First-principles data

| crystal | symmetry | case | functional | remark | electron affinity [eV] |
|---|---|---|---|---|---|
| CsTl2NbTe4 | I-42m, tetragonal | (100) facet, d_slab = 12.3 Å | DFT (PBEsol) | - | 4.03 |
| B2PSb | R3m, rhombohedral | (11-20) facet, d_slab = 8.6 Å | rev-vdW-DF2 | - | 4.90 |
| K2LiInAs2 | Cmce | (110) surface, 4.9 Å film | optPBE-vdW | - | 2.87 |
| InGaAlP3 | Cc, monoclinic | (010) facet, d_slab = 5.9 Å | r2SCAN meta-GGA | - | 4.51 |
| Hf5SSe8Te | Cm | sheet, 1 layer | HSE06+D3 | - | 4.77 |
| gamma-TeO2 | - | (100) facet, d_slab = 4.3 Å | SG4 | - | 2.41 |
| ordered ZnS0.4Te0.6 | I-4m2, tetragonal | (100) facet, d_slab = 6.2 Å | HSE12s | doubtful: the cells may differ in a second way, such as a distortion that only some of them made, so their differences needn't come from the stated change | 3.37 |
| rock-salt SrS | Fm-3m | (110) surface, 4.2 Å film | MS2 | - | 1.66 |